Calculated properties

Sc4GeAlC2 (P-6m2, No. 187), +3% strain along the [0001] axis, no transverse cell relaxation | PET-OMat-S (machine-learned potential) | strain energy E_s: 8.879 meV per atom | uniaxial tensile stress (negative in compression): 5.396 GPa
In2GaPAs2 (Imm2, No. 44), biaxial ε_∥ = +1%, (100) plane | DFT (PBE) | strain energy E_s: 1.880 meV per atom | avg. in-plane stress (+ = tension): 1.150 GPa
In3GaP2As2 (Cm, No. 8), biaxial ε_∥ = +3%, (001) plane | DFT (PBEsol) | strain energy E_s: 13.63 meV per atom | avg. in-plane stress (+ = tension): 2.917 GPa
NaLiNb2O6 (R3), -2% biaxial strain in the (11-20) plane | DFT (PBEsol) | strain energy E_s: 7.062 meV per atom | avg. in-plane stress (+ = tension): -4.951 GPa
Hg4Zn2Se3Te3 (Pm), +1% biaxial strain in the (100) plane | DFT (PBEsol) | strain energy E_s: 1.188 meV per atom | avg. in-plane stress (+ = tension): 0.676 GPa
lutetium orthoaluminate (LuAlO3) (R3m, No. 160), biaxial ε_∥ = -1%, (0001) plane | DFT (PBE) | strain energy E_s: 1.869 meV per atom | avg. in-plane stress (+ = tension): -2.439 GPa
WNb3Se7Te (P3m1, No. 156), biaxial ε_∥ = -0.75%, (0001) plane | r2SCAN+D3(BJ) | strain energy E_s: 1.798 meV per atom | avg. in-plane stress (+ = tension): -1.510 GPa
KScSn2O6 (Pmm2), -1.5% biaxial strain in the (010) plane | PET-OMat-S (machine-learned potential) | strain energy E_s: 3.947 meV per atom | avg. in-plane stress (+ = tension): -3.076 GPa
TaSn3Se8, two-dimensional structure, biaxially strained in plane by +3% | DFT (PBEsol) | strain energy E_s: 16.69 meV per atom | mean in-plane 2D stress (positive = tensile): 2.015 N/m
GeSi2 (C2/m, No. 12), biaxial ε_∥ = -3%, (001) plane | Tersoff (force field) | strain energy E_s: 25.12 meV per atom | avg. in-plane stress (+ = tension): -6.632 GPa
GaAlP2 (Pmn2_1, No. 31), biaxial ε_∥ = +1.5%, (001) plane | GFN1-xTB (tight binding) | strain energy E_s: 3.062 meV per atom | avg. in-plane stress (+ = tension): 1.485 GPa
In4S3Se3 (P2/m, No. 10), +3% equibiaxial strain in (001), other strain components zero | SevenNet-0+D3(BJ) (machine-learned potential) | strain energy E_s: 15.32 meV per atom | avg. in-plane stress (+ = tension): 3.198 GPa